| formula | case | theory | remark | harmonic band position averaged over modes with intensities as weights [cm-1] |
|---|---|---|---|---|
| SiO₂(101) (α-cristobalite, 4.9 single silanols/nm²) | band of the bend of CH bonded to two C and Ru (mixed with the C-C stretch of CH bonded to two C and Ru; the highest in wavenumber of 5 such; 2 modes per cell) at the reacting site before the step O-Ru(C5H5)* + HCOOH → O-Ru(O2CH)* + CpH (earlier: RuCp2 binds at O-H and loses Cp as CpH), 1.6 nm² per periodic cell | rev-vdW-DF2 | such values missed their lab check in r2SCAN+rVV10 | 1378 |